Calculated properties

The (11-20) surface of ZrAuGa [P63mc] (6.5 Å film) was studied in DFT (r2SCAN), where its workfunction equals 4.57 eV.
The (0 1 0) face of gold copper germanide (Au8CuGe2) [C2/m, No. 12] (5.3 Å slab) was studied in DFT (r2SCAN), where its workfunction equals 4.95 eV.